{"formula": "Pt14CrMo", "sg": "P4/mmm", "case": "neutral Cr-on-Pt antisite defect (site 3 of 5), simulation box of 32 atoms", "xc": "BEEF-vdW", "DOS within ~0.4 eV of E_F [states/eV per atom]": 1.117, "spin polarisation of the electronic states near the Fermi level [%]": 21.15, "total magnetic moment per cell [μ_B]": 6.704, "maximum local spin moment [μ_B]": 2.718}
{"formula": "RhSrAs", "sg": "P6_3/mmc", "xc": "PBEsol", "C33 [GPa]": 87.49, "C44 [GPa]": 27.99, "ν_H": 0.354, "longitudinal sound speed in the polycrystalline material [km s⁻¹]": 4.214, "v_t (polycrystal) [km s⁻¹]": 2.005, "Debye temperature from elastic wave velocities [K]": 237.8}
{"formula": "LuB2C", "sg": "Pbam", "case": "S substituting for C, 1 in 8", "xc": "r2SCAN", "DOS within ~0.4 eV of E_F [states/eV per atom]": 0.186}
{"formula": "CaCO3", "sg": "P-1", "case": "neutral C interstitial, 30-atom cell", "xc": "r2SCAN", "largest displacement magnitude among host-lattice atoms [Å]": 0.699}
{"formula": "ZnAg2SiTe4", "sg": "I-4", "case": "Sb-for-Si substitution, 12.5% Sb doping", "xc": "DD-r2SCANH", "total magnetic moment per cell [μ_B]": 1, "maximum local spin moment [μ_B]": 0.121}
{"formula": "Mn3Sb2(10-11) surface", "sg": "R-3m", "case": "9.0 Å thick", "xc": "PBEsol", "remark": "doubtful: the cells may be in different spin or electronic states, so their differences needn't come from the stated change", "work function [eV]": 4.4}
{"formula": "Zr3ZnO", "sg": "Cmcm", "case": "(110) surface, 9.7 Å film", "xc": "LDA", "remark": "doubtful: it includes the strain energy of another functional's geometry", "surface formation energy [J m-2]": 2.3}
{"formula": "IrCrVSi(1 1 0) surface", "sg": "F-43m", "case": "6.2 Å thick", "xc": "r2SCAN", "remark": "doubtful", "net magnetization [μB per atom]": 0.5}
{"formula": "Sn3AlZr5", "sg": "P6_3/mcm", "case": "neutral Sn self-interstitial, 36-atom host supercell, chemical potentials taken from the elemental phases", "xc": "PET-OMAD-S (machine-learned potential)", "energy of formation [eV]": 3.7}
{"formula": "BiY3O3", "sg": "P-1", "case": "S-for-O substitution (site 3 of 3), 1-in-12 replacement", "xc": "PBEsol", "energy of substitution [eV]": 2.8}
{"formula": "Si2GeO6", "sg": "C2", "xc": "rigid-ion Morse (force field)", "E_mix (ref. SiO2 and GeO2, both P3221) [meV per atom]": 7.776}
{"formula": "Ti2CaO4", "sg": "Cmcm", "case": "Zr-for-Ti substitution, 1-in-12 replacement", "xc": "PBEsol", "energy of substitution [eV]": 0.0}
{"formula": "Bi3LiO4At2", "sg": "Amm2", "xc": "PET-MAD-S 1.6+D3(BJ) (machine-learned potential)", "cell volume per atom [Å^3/atom]": 21}
{"formula": "CoFe2Mn6", "sg": "Immm", "xc": "PBEsol", "DOS within ~0.4 eV of E_F [states/eV per atom]": 1.376, "spin polarisation of the electronic states near the Fermi level [%]": 30.44, "maximum local spin moment [μ_B]": 2.174}
{"formula": "Au3Pd4Sc(1 0 0) surface", "sg": "I4/mmm", "case": "6.1 Å thick", "xc": "HSE06", "DOS within ~0.2 eV of E_F [states/eV per atom]": 0.294}
{"formula": "SrGe2Br6", "sg": "C2/m", "xc": "rev-vdW-DF2", "enthalpy of formation [eV per atom]": -1.3}